Calculated properties

Formula & Symmetry & System & Theory & Remark & log10 of the iodine solubility (atoms per host atom) at 100 °C & log10 of the iodine solubility (atoms per host atom) at 400 °C & log10 of the iodine solubility (atoms per host atom) at 800 °C \\
\hline
Mo (molybdenum) & Im-3m & one iodine atom captured by a single vacancy, vacancies in thermal equilibrium, I2 partial pressure of 1 bar, neglecting compound formation & r2SCAN+rVV10 on rescaled r2SCAN geometries & not checked against measurements & -49.9 & -29.8 & -20.5 \\
TiC & Fm-3m & interstitial I, I takes a site of C and pushes that atom out, under 1 bar of I2, if no compound forms & RPBE on rescaled r2SCAN geometries & not checked against measurements; the small cell strains the interstitial, raising its energy & -132.0 & -75.2 & -48.7 \\